Computed values

NbV$_{2}$WSi$_{8}$ (#47), Mn substitutional on vanadium, 1 of 4 replaced; r²SCAN; density of states within about 0.4 eV of the Fermi level 0.306 states/eV per atom
AgIn (#187), Au substitutional on Ag, 1 of 18 replaced; LAK; density of states within about 0.4 eV of the Fermi level 0.316 states/eV per atom
SrPd$_{5}$ (#191), La substitutional on Sr, 16.7% La substitution; r2SCAN+rVV10; density of states within about 0.4 eV of the Fermi level 0.791 states/eV per atom
Ti$_{2}$WGe$_{6}$ (#21); r²SCAN; density of states within about 0.4 eV of the Fermi level 0.324 states/eV per atom
CoPtSi$_{4}$ (#166), Ga substitutional on Pt, 25% Ga substitution; r2SCAN+rVV10; density of states within about 0.4 eV of the Fermi level 0.250 states/eV per atom
TaMoS2Se2 (P-6m2), As substituting for S, 1 in 8; DFT-LDA; density of states within about 0.4 eV of the Fermi level 0.458 states/eV per atom
TaTi$_{3}$Si$_{4}$ (#47), neutral Ti monovacancy (site 3 of 3), 32-site supercell; GGA-PBEsol; density of states within about 0.4 eV of the Fermi level 0.603 states/eV per atom
Ti$_{5}$Nb (#191), neutral antisite Ti on the Nb sublattice, 36-site supercell; GGA-PBE; density of states within about 0.4 eV of the Fermi level 1.334 states/eV per atom
Ag$_{2}$As$_{2}$S$_{3}$Te$_{3}$ (#8); GGA-PBEsol; density of states within about 0.4 eV of the Fermi level 0.305 states/eV per atom
Ta$_{2}$WMoAl$_{12}$ (#47); AM05 (remark: doubtful); density of states within about 0.4 eV of the Fermi level 0.375 states/eV per atom
TaNbC$_{2}$ (#187); r2SCAN+rVV10; density of states within about 0.4 eV of the Fermi level 0.718 states/eV per atom
TiTaSi$_{2}$ (#187), neutral Ti monovacancy, 36-site supercell; GGA-PBEsol; density of states within about 0.4 eV of the Fermi level 0.584 states/eV per atom